Calculated properties

strained cells' levels (r2SCAN, without spin-orbit coupling) gives Cu2MgS4Si (space group Pmn21, orthorhombic) a hole deformation potential of 0.7 eV.
strained cells' levels (r2SCAN, without spin-orbit coupling) predicts that BaGeHIn (space group P3m1, trigonal) has a hole deformation potential of 2.9 eV.